An H atom (neighbours Ga at 1.59 Å (which has 3 O), Zn at 1.88 Å (3 O); nearest O at 2.64 and 2.76 Å) at an O vacancy with one H 3.5 Å away (charge 0; as H on metal; the missing O was bonded to 1 In, 1 Ga and 2 Zn; the metals nearest to the vacant site are Zn at 1.6 Å, Ga at 2.1 Å, Zn at 2.2 Å, Zn at 2.2 Å and Zn at 3.6 Å) in amorphous form of InGaZnO$_{4}$ was studied in HSE06 on r2SCAN geometries (remark: a learned potential made the glass; this form is never the stable one in HSE06), where its s-like net spin within the atom's PAW radius equals 0.001 electrons.